Computed values

Q: What does transition-state theory with Eckart tunneling on PBE0-D3(BJ)//ωB97X-D3(BJ) give for the gas-phase oxidative addition Ru(CH3)Cp(CO) + NH3 → RuH(CH3)(NH2)Cp(CO) (remark: the same calculation in ωB97M-V missed its lab check on rates; may be far slower at low pressure)?
A: The log10 rate constant (cm3 molecule-1 s-1, 100 °C, high-P limit) is -19.6, the log10 rate constant (cm3 molecule-1 s-1, 200 °C, high-P limit) is -18.4, the log10 rate constant (cm3 molecule-1 s-1, 300 °C, high-P limit) is -17.6 and the log10 rate constant (cm3 molecule-1 s-1, 400 °C, high-P limit) is -17.0.

Task: estimate the transition-state theory with Eckart tunneling on ωB97M-V//ωB97X-D3(BJ) result for the gas-phase oxidative addition Pt(PF3)3 + H2 → PtH2(PF3)3 (remark: this method missed its lab check on rates; part of the path wasn't followed, so the barrier may be higher; may be far slower at low pressure).
Answer: log10 rate constant (cm3 molecule-1 s-1, 100 °C, high-P limit) -14.2, log10 rate constant (cm3 molecule-1 s-1, 200 °C, high-P limit) -13.6, log10 rate constant (cm3 molecule-1 s-1, 300 °C, high-P limit) -13.1 and log10 rate constant (cm3 molecule-1 s-1, 400 °C, high-P limit) -12.8

Q: What does transition-state theory with Eckart tunneling on CCSD(T)//ωB97X-D3(BJ) give for the gas-phase reaction HCl + Si(NH2)3 → H + SiCl(NH2)3 (second reactant: a molecular model of a K centre, which is a threefold Si with an unpaired electron; surface modeled: silicon nitride) (remark: not checked against measurements)?
A: The log10 rate constant (cm3 molecule-1 s-1, 100 °C, high-P limit) is -19.0, the log10 rate constant (cm3 molecule-1 s-1, 200 °C, high-P limit) is -17.7, the log10 rate constant (cm3 molecule-1 s-1, 300 °C, high-P limit) is -16.8 and the log10 rate constant (cm3 molecule-1 s-1, 400 °C, high-P limit) is -16.2.

Task: estimate the transition-state theory with Eckart tunneling on PW6B95-D3(BJ)//ωB97X-D3(BJ) result for the gas-phase reaction WCl5 + SiH(NH2)3 → WHCl4 + SiCl(NH2)3 (second reactant: a molecular model of a hydride on nitride; surface modeled: silicon nitride) (remark: not checked against measurements; another of the model's groups binds in the highest saddle, which may lie too low; overstated, as the saddle lies below the reactants; strong spin-orbit coupling is left out).
Answer: log10 rate constant (cm3 molecule-1 s-1, 100 °C, high-P limit) -17.0, log10 rate constant (cm3 molecule-1 s-1, 200 °C, high-P limit) -16.9, log10 rate constant (cm3 molecule-1 s-1, 300 °C, high-P limit) -16.8 and log10 rate constant (cm3 molecule-1 s-1, 400 °C, high-P limit) -16.7

Task: estimate the transition-state theory with Eckart tunneling on PW6B95-D3(BJ)//ωB97X-D3(BJ) result for the gas-phase reaction Al(CH3CH(CH3)O)(CH3)2 + cyclo[NHSiH2NHSiH2] → Al(cyclo[NSiH2NHSiH2])(CH3)2 + CH3CH(CH3)OH (second reactant: a molecular model of a silazane ring of two Si; surface modeled: silicon nitride) (remark: not checked against measurements; a structure keeps a stray imaginary mode; overstated, as the saddle lies below the reactants).
Answer: log10 rate constant (cm3 molecule-1 s-1, 100 °C, high-P limit) -13.0, log10 rate constant (cm3 molecule-1 s-1, 200 °C, high-P limit) -12.9, log10 rate constant (cm3 molecule-1 s-1, 300 °C, high-P limit) -13.3 and log10 rate constant (cm3 molecule-1 s-1, 400 °C, high-P limit) -13.6

Task: estimate the transition-state theory with Eckart tunneling on PW6B95-D3(BJ)//ωB97X-D3(BJ) result for the gas-phase insertion MoOCl3 + SiH2 → MoO(SiH2Cl)Cl2 (remark: the same calculation in ωB97M-V missed its lab check on rates; in ωB97M-V at 300 °C it's limited by collisions, so only an upper bound; overstated, as the saddle lies below the reactants; may be far slower at low pressure).
Answer: log10 rate constant (cm3 molecule-1 s-1, 100 °C, high-P limit) -9.4, log10 rate constant (cm3 molecule-1 s-1, 200 °C, high-P limit) -9.3, log10 rate constant (cm3 molecule-1 s-1, 300 °C, high-P limit) -9.3 and log10 rate constant (cm3 molecule-1 s-1, 400 °C, high-P limit) -9.2

Task: estimate the transition-state theory with Eckart tunneling on PBE0-D3(BJ)//ωB97X-D3(BJ) result for the gas-phase insertion Pt(CH3)2(cod) + SiCl2 → Pt(SiCl2CH3)(CH3)(cod) (cod: 1,5-cyclooctadiene) (remark: the same calculation in ωB97M-V missed its lab check on rates; overstated, as the saddle lies below the reactants; may be far slower at low pressure).
Answer: log10 rate constant (cm3 molecule-1 s-1, 100 °C, high-P limit) -9.6, log10 rate constant (cm3 molecule-1 s-1, 200 °C, high-P limit) -9.6, log10 rate constant (cm3 molecule-1 s-1, 300 °C, high-P limit) -10.2 and log10 rate constant (cm3 molecule-1 s-1, 400 °C, high-P limit) -10.9

Q: What does transition-state theory with Eckart tunneling on PW6B95-D3(BJ)//ωB97X-D3(BJ) give for the gas-phase reaction Hf(CH3O)(MeCp)2(CH3) + SiH3NHSiH3 → Hf(N(SiH3)2)(CH3O)(MeCp)2 + CH4 (second reactant: a molecular model of an imide bridge; surface modeled: silicon nitride) (remark: not checked against measurements)?
A: The log10 rate constant (cm3 molecule-1 s-1, 100 °C, high-P limit) is -28.0, the log10 rate constant (cm3 molecule-1 s-1, 200 °C, high-P limit) is -25.9, the log10 rate constant (cm3 molecule-1 s-1, 300 °C, high-P limit) is -24.5 and the log10 rate constant (cm3 molecule-1 s-1, 400 °C, high-P limit) is -23.4.

Q: What does transition-state theory with Eckart tunneling on ωB97M-V//ωB97X-D3(BJ) give for the gas-phase ligand metathesis Ir(acac)(CO)2 + SiH2Cl2 → IrCl(CO)2 + SiH2ClOC(CH3)(CHC(CH3)(O)) (acac: acetylacetonate) (remark: not checked against measurements)?
A: The log10 rate constant (cm3 molecule-1 s-1, 100 °C, high-P limit) is -26.9, the log10 rate constant (cm3 molecule-1 s-1, 200 °C, high-P limit) is -24.4, the log10 rate constant (cm3 molecule-1 s-1, 300 °C, high-P limit) is -22.8 and the log10 rate constant (cm3 molecule-1 s-1, 400 °C, high-P limit) is -21.6.

Task: estimate the transition-state theory with Eckart tunneling on ωB97M-V//ωB97X-D3(BJ) result for the gas-phase abstraction Ru(CH3)Cp(CO)2 + H → Ru(CH2)Cp(CO)2 + H2 (remark: not checked against measurements).
Answer: log10 rate constant (cm3 molecule-1 s-1, 100 °C, high-P limit) -14.0, log10 rate constant (cm3 molecule-1 s-1, 200 °C, high-P limit) -13.4, log10 rate constant (cm3 molecule-1 s-1, 300 °C, high-P limit) -12.9 and log10 rate constant (cm3 molecule-1 s-1, 400 °C, high-P limit) -12.5

Q: What does transition-state theory with Eckart tunneling on PBE0-D3(BJ)//ωB97X-D3(BJ) give for the gas-phase abstraction Ru(EtCp)(dmpd) + H → Ru(CH3C(CH2)CHC(CH2)CH2)(EtCp) + H2 (dmpd: 2,4-dimethylpentadienyl) (remark: not checked against measurements)?
A: The log10 rate constant (cm3 molecule-1 s-1, 100 °C, high-P limit) is -12.5, the log10 rate constant (cm3 molecule-1 s-1, 200 °C, high-P limit) is -12.2, the log10 rate constant (cm3 molecule-1 s-1, 300 °C, high-P limit) is -11.9 and the log10 rate constant (cm3 molecule-1 s-1, 400 °C, high-P limit) is -11.7.

Q: What does transition-state theory with Eckart tunneling on PBE0-D3(BJ)//ωB97X-D3(BJ) give for the vapor-phase oxidative addition (OA) step Ru(CH2CHCHCH2)(CO)2 + NH3 → RuH(CH2CHCHCH2)(NH2)(CO)2 (remark: the same calculation in ωB97M-V missed its lab check on rates; part of the path wasn't followed, so the barrier may be higher; may be far slower at low pressure)?
A: The log10 rate constant (cm3 molecule-1 s-1, 100 °C, high-P limit) is -27.4, the log10 rate constant (cm3 molecule-1 s-1, 200 °C, high-P limit) is -24.5, the log10 rate constant (cm3 molecule-1 s-1, 300 °C, high-P limit) is -22.6 and the log10 rate constant (cm3 molecule-1 s-1, 400 °C, high-P limit) is -21.2.

Q: What does transition-state theory with Eckart tunneling on ωB97M-V//ωB97X-D3(BJ) give for gas-phase ligand exchange between SiBr4 and AlCl3 to form SiBr3Cl and AlBrCl2 (remark: not checked against measurements)?
A: The log10 rate constant (cm3 molecule-1 s-1, 100 °C, high-P limit) is -23.4, the log10 rate constant (cm3 molecule-1 s-1, 200 °C, high-P limit) is -21.6, the log10 rate constant (cm3 molecule-1 s-1, 300 °C, high-P limit) is -20.4 and the log10 rate constant (cm3 molecule-1 s-1, 400 °C, high-P limit) is -19.5.

Task: estimate the transition-state theory with Eckart tunneling on r2SCAN-D4//ωB97X-D3(BJ) result for the bimolecular gas-phase addition step H2O + WOCl4 → W(OH)2Cl4 (remark: not checked against measurements; may be far slower at low pressure).
Answer: log10 rate constant (cm3 molecule-1 s-1, 100 °C, high-P limit) -22.6, log10 rate constant (cm3 molecule-1 s-1, 200 °C, high-P limit) -20.7, log10 rate constant (cm3 molecule-1 s-1, 300 °C, high-P limit) -19.4 and log10 rate constant (cm3 molecule-1 s-1, 400 °C, high-P limit) -18.5

Q: What does transition-state theory with Eckart tunneling on PBE0-D3(BJ)//ωB97X-D3(BJ) give for gas-phase ligand exchange between ScCl3 and SiH2Cl2 to form ScHCl2 and SiHCl3 (remark: not checked against measurements; in ωB97M-V at 300 °C it's limited by the products' separation, so only an upper bound)?
A: The log10 rate constant (cm3 molecule-1 s-1, 100 °C, high-P limit) is -27.0, the log10 rate constant (cm3 molecule-1 s-1, 200 °C, high-P limit) is -23.1, the log10 rate constant (cm3 molecule-1 s-1, 300 °C, high-P limit) is -20.6 and the log10 rate constant (cm3 molecule-1 s-1, 400 °C, high-P limit) is -18.8.

Q: What does transition-state theory with Eckart tunneling on ωB97M-V//ωB97X-D3(BJ) give for the gas-phase oxidative addition Ir(acac)(CO)2 + N2H4 → Ir(acac)(NH2)2(CO)2 (acac: acetylacetonate) (remark: this method missed its lab check on rates; spin-contaminated; may be far slower at low pressure)?
A: The log10 rate constant (cm3 molecule-1 s-1, 100 °C, high-P limit) is -43.9, the log10 rate constant (cm3 molecule-1 s-1, 200 °C, high-P limit) is -37.6, the log10 rate constant (cm3 molecule-1 s-1, 300 °C, high-P limit) is -33.5 and the log10 rate constant (cm3 molecule-1 s-1, 400 °C, high-P limit) is -30.5.

Q: What does transition-state theory with Eckart tunneling on PBE0-D3(BJ)//ωB97X-D3(BJ) give for gas-phase ligand exchange between Rh(CH2CHCH2)(CO)2 and Al(CH3)3 to form Rh(CH3)(CO)2 and Al(CH2CHCH2)(CH3)2 (remark: not checked against measurements; in ωB97M-V at 300 °C it's limited by the products' separation, so only an upper bound)?
A: The log10 rate constant (cm3 molecule-1 s-1, 100 °C, high-P limit) is -29.1, the log10 rate constant (cm3 molecule-1 s-1, 200 °C, high-P limit) is -24.6, the log10 rate constant (cm3 molecule-1 s-1, 300 °C, high-P limit) is -21.6 and the log10 rate constant (cm3 molecule-1 s-1, 400 °C, high-P limit) is -19.5.

Q: What does transition-state theory with Eckart tunneling on r2SCAN-D4//ωB97X-D3(BJ) give for the gas-phase abstraction RhCl(CO)2 + SiCl3 → Rh(CO)2 + SiCl4 (remark: not checked against measurements; in ωB97M-V at 300 °C it's limited by collisions, so only an upper bound; part of the path wasn't followed, so the barrier may be higher; overstated, as the saddle lies below the reactants)?
A: The log10 rate constant (cm3 molecule-1 s-1, 100 °C, high-P limit) is -9.6, the log10 rate constant (cm3 molecule-1 s-1, 200 °C, high-P limit) is -9.6, the log10 rate constant (cm3 molecule-1 s-1, 300 °C, high-P limit) is -9.5 and the log10 rate constant (cm3 molecule-1 s-1, 400 °C, high-P limit) is -9.5.

Task: estimate the transition-state theory with Eckart tunneling on ωB97M-V//ωB97X-D3(BJ) result for gas-phase ligand exchange between BCl3 and AlH3 to form BHCl2 and AlH2Cl (remark: not checked against measurements; in ωB97M-V at 300 °C it's limited by collisions, so only an upper bound; overstated, as the saddle lies below the reactants; a second search found a slower path, over a saddle).
Answer: log10 rate constant (cm3 molecule-1 s-1, 100 °C, high-P limit) -9.3, log10 rate constant (cm3 molecule-1 s-1, 200 °C, high-P limit) -9.3, log10 rate constant (cm3 molecule-1 s-1, 300 °C, high-P limit) -9.3 and log10 rate constant (cm3 molecule-1 s-1, 400 °C, high-P limit) -9.2

Q: What does transition-state theory with Eckart tunneling on ωB97M-V//ωB97X-D3(BJ) give for the gas-phase reaction Al(CH3CH(CH3)O)(CH3)2 + B(OH)(OSiH3)2 → Al(OB(OSiH3)2)(CH3CH(CH3)O)(CH3) + CH4 (second reactant: a molecular model of boron's hydroxyl; surface modeled: silica) (remark: not checked against measurements; overstated, as the saddle lies below the reactants)?
A: The log10 rate constant (cm3 molecule-1 s-1, 100 °C, high-P limit) is -16.1, the log10 rate constant (cm3 molecule-1 s-1, 200 °C, high-P limit) is -16.4, the log10 rate constant (cm3 molecule-1 s-1, 300 °C, high-P limit) is -16.5 and the log10 rate constant (cm3 molecule-1 s-1, 400 °C, high-P limit) is -16.6.

Q: What does transition-state theory with Eckart tunneling on r2SCAN-D4//ωB97X-D3(BJ) give for gas-phase ligand exchange between Co(CH2CHCH2)(CO)3 and Zn(C2H5)2 to form Co(C2H5)(CO)3 and Zn(CH2CHCH2)(C2H5) (remark: not checked against measurements)?
A: The log10 rate constant (cm3 molecule-1 s-1, 100 °C, high-P limit) is -23.6, the log10 rate constant (cm3 molecule-1 s-1, 200 °C, high-P limit) is -22.0, the log10 rate constant (cm3 molecule-1 s-1, 300 °C, high-P limit) is -21.0 and the log10 rate constant (cm3 molecule-1 s-1, 400 °C, high-P limit) is -20.2.

Q: What does transition-state theory with Eckart tunneling on r2SCAN-D4//ωB97X-D3(BJ) give for the gas-phase reaction ZrF4 + CH3OH → Zr(CH3O)F3 + HF (remark: the same calculation in ωB97M-V missed its lab check on rates; overstated, as the saddle lies below the reactants)?
A: The log10 rate constant (cm3 molecule-1 s-1, 100 °C, high-P limit) is -14.0, the log10 rate constant (cm3 molecule-1 s-1, 200 °C, high-P limit) is -13.3, the log10 rate constant (cm3 molecule-1 s-1, 300 °C, high-P limit) is -13.1 and the log10 rate constant (cm3 molecule-1 s-1, 400 °C, high-P limit) is -13.1.

Q: What does transition-state theory with Eckart tunneling on PW6B95-D3(BJ)//ωB97X-D3(BJ) give for the gas-phase abstraction WF6 + SiCl3 → WF5 + SiCl3F (remark: not checked against measurements; strong spin-orbit coupling is left out)?
A: The log10 rate constant (cm3 molecule-1 s-1, 100 °C, high-P limit) is -13.8, the log10 rate constant (cm3 molecule-1 s-1, 200 °C, high-P limit) is -13.8, the log10 rate constant (cm3 molecule-1 s-1, 300 °C, high-P limit) is -13.9 and the log10 rate constant (cm3 molecule-1 s-1, 400 °C, high-P limit) is -13.9.

Task: estimate the transition-state theory with Eckart tunneling on ωB97M-V//ωB97X-D3(BJ) result for the gas-phase reaction C6H5NH2 + cyclo[OSiH2OSiH2OSiH2] → C6H5NHSiH2OSiH2OSiH2OH (second reactant: a molecular model of a siloxane ring of three Si; surface modeled: silica) (remark: not checked against measurements).
Answer: log10 rate constant (cm3 molecule-1 s-1, 100 °C, high-P limit) -31.6, log10 rate constant (cm3 molecule-1 s-1, 200 °C, high-P limit) -28.2, log10 rate constant (cm3 molecule-1 s-1, 300 °C, high-P limit) -25.9 and log10 rate constant (cm3 molecule-1 s-1, 400 °C, high-P limit) -24.3